{"formula": "CdSnCl4", "case": "sheet", "xc": "PBEsol", "ionization energy [eV]": 6.86}
{"formula": "Ti3Ag", "sg": "Pm-3m, cubic", "xc": "PBE", "remark": "doubtful: it includes the strain energy of another functional's geometry", "energy of formation [eV/atom]": 0.10}
{"formula": "HfTi3Si8", "sg": "C222, orthorhombic", "xc": "r2SCAN", "lattice constant a [Å]": 4.842, "lattice constant b [Å]": 8.630, "lattice constant c [Å]": 8.329}
{"formula": "CoPtSi2", "sg": "P21, monoclinic", "xc": "MACE-MPA-0 (machine-learned potential)", "energy of formation [eV/atom]": -0.47}
{"formula": "α-SnO", "sg": "P4/nmm", "case": "sheet, 3 layers", "xc": "rev-vdW-DF2", "electron affinity [eV]": 3.83, "observed": "SnO (P4/nmm): electron affinity = 3.8 eV (printed film about 4 nm thick, UPS)"}
{"formula": "Ge3Si", "sg": "R3m", "case": "(11-20) surface, 12.0 Å film, hydrogen-capped", "xc": "PBE", "electron affinity [eV]": 3.61}
{"formula": "Zr2Nb3C2N3", "sg": "Cm", "xc": "PBEsol", "mean distance from C to its 6 nearest neighbours [Å]": 2.239}
{"formula": "wurtzite InSb", "sg": "P63mc", "case": "(11-20) surface, 9.2 Å film", "xc": "LDA", "electron affinity [eV]": 3.93, "observed": "InSb (F-43m): electron affinity = 4.59 eV (300 K)"}
{"formula": "YGaO3", "sg": "R3c, rhombohedral", "xc": "WC", "mean electron mass [m_e]": 0.45}
{"formula": "orthorhombic TiNiSi", "sg": "Pnma", "case": "(100) surface, 6.2 Å film", "xc": "LDA", "remark": "doubtful: it includes the strain energy of another functional's geometry", "surface energy [J/m2]": 2.99}
{"formula": "Mn2V2O7", "sg": "C2/m", "case": "(110) surface, 5.0 Å film", "xc": "PBE+U", "largest spin moment on one atom [μB]": 4.579}
{"formula": "InI", "sg": "Cmcm, orthorhombic", "case": "(0 0 1)-oriented surface, 4.7-Å-thick slab", "xc": "r2SCAN", "electron affinity [eV]": 3.24}